Simulation summary

FE HfO₂(111) (Pca2_1) between Si-terminated NiSi₂(111) plates with no voltage across them, t_FE = 6 cation layers, NiSi₂ (fluorite type) strained to match the FE, single domain, abrupt electrode/FE interfaces, P = 0 for cubic fluorite
functional: r²SCAN+rVV10
remark: this method missed its lab check; the electrode is strained by up to 6.5%; includes any change in the interface's bonding
n-type SBH difference between polarization states (away from minus toward the electrode): -0.48 eV
n-type SBH difference between polarization states (away from minus toward the electrode, scaled to large film thickness): -0.40 eV
effective electrode screening length (λ_eff): -0.055 Å

4H-SiC (P63mc) with Bi on 2.78% of the C sites (1.3×10²¹ cm⁻³), periodic array of neutral dopants, site beside 4 Si (hexagonal), at the undoped r2SCAN lattice, site symmetry 3m, no spin-orbit coupling
functional: TASK on r²SCAN geometries
remark: not checked against measurements; another form is close in energy, and other methods may prefer it; the valence band edge is ill-defined
theoretical mean energy of the minority-spin Bi p level in the gap (above the valence band edge): 0.33 eV
theoretical bottom of the minority-spin Bi p level in the gap (above the valence band edge): -0.37 eV
theoretical top of the minority-spin Bi p level in the gap (above the valence band edge): 1.02 eV
filling of the minority-spin Bi p level in the gap: 100 %
share on Bi of the minority-spin Bi p level in the gap: 31 %

clean Si(001)-(2×1) with a top layer of As, reaction Bi (adatom) + As (top layer) → Bi (top layer) + As (adatom) (an adatom's exchange into the top layer), 2.36 nm² simulation cell
functional: RPBE//r²SCAN+rVV10
remark: not checked against measurements
energy change of the reaction: 0.83 eV
ΔE to the best-site product found: 0.56 eV

elementary step C₂H₆* + * → C₂H₅* + H* on Rh(111)
functional: rev-vdW-DF2
C–H distance in the transition state, breaking bond: 1.55 Å
imaginary frequency of the transition state (magnitude, rigid slab): 887 cm-1
q_ads(TS), net Bader charge: 0.01 e
zero-point vibrational energy correction to the forward reaction barrier: -0.14 eV

Si-doped tetragonal HfO₂ (P42/nmc) with 6.25% of the cation sites substituted, in-plane lattice fixed to the polar phase's (001) plane at -1% biaxial strain, most stable orientation of this phase, one Hf₃₀Si₂O₆₄ special quasirandom structure
functional: r²SCAN+rVV10
remark: this method missed its lab check; the tetragonal cell is distorted, and is tetragonal only on average
one third of the trace of the static dielectric tensor at fixed strain: 29.9
static permittivity normal to the film at fixed strain, with its fourfold axis in the film's plane: 32.9
minimum principal value of the static relative permittivity tensor at fixed strain: 18.8
median principal value of the static relative permittivity tensor, constant strain: 32.5
largest principal low-frequency dielectric constant, clamped (fixed strain): 38.5

second transition state in the aqueous oxidation of the Ge-Sn bond of Ge(OH)3-SnH3 (a cluster model of GeSn) by H2O2, 3 further explicit waters, etchant at 1 mol/L, multistep oxidation; at this point: Sn-O forms, Ge-Sn breaks, O-O breaks and 2 H transfers
functional: B3LYP-D4/C-PCM
r(Ge–Sn_leaving): 2.771 Å
modulus of the imaginary frequency ω_i: 468 cm-1

gaseous Hacac, name: acetylacetone (enol)
functional: ωB97M-V//ωB97X-D3(BJ)
remark: more diffuse functions might bind the anion more; the ion is at best metastable
C 2p component of the MO hosting the attached electron after geometry relaxation of the anion: 61 %
O 2p component of the MO hosting the attached electron after geometry relaxation of the anion: 23 %
H 1s component of the MO hosting the attached electron after geometry relaxation of the anion: 10 %
fraction of the excess-electron orbital not spanned by the occupied free-atom shells at the anion equilibrium geometry: 6 %
root-mean-square (RMS) radius of the orbital occupied by the extra electron in the geometry-optimized anion: 2.1 Å

amorphous InGaZnO₄ with a low mass density of 5.24 g cm⁻³, In atom (neighbours O at 2.04, 2.09, 2.10, 2.11 and 2.26 Å; nearest metal Zn at 2.85 Å; 6.44 Å from the defect) at an O vacancy holding one H (charge 0; as H on metal; the missing O was bonded to 2 Ga and 2 Zn; nearest metals Ga at 1.7 Å, Zn at 2.5 Å, Ga at 2.9 Å, In at 3.3 Å and Zn at 3.5 Å)
functional: HSE06 on r²SCAN geometries
remark: not checked against measurements; a learned potential made the glass; this method's Ga and In couplings were 30 to 70% too small in two measured radicals; the isotropic part lacks core polarization; this form is never the stable one in HSE06
isotropic part of the ¹¹⁵In hyperfine tensor: 61.1 MHz
A_min(¹¹⁵In) (hyperfine principal value of smallest magnitude): 57.3 MHz
principal value of A(¹¹⁵In) with the second-largest magnitude: 58.2 MHz
principal hyperfine parameter A_ii of ¹¹⁵In (largest in magnitude): 67.6 MHz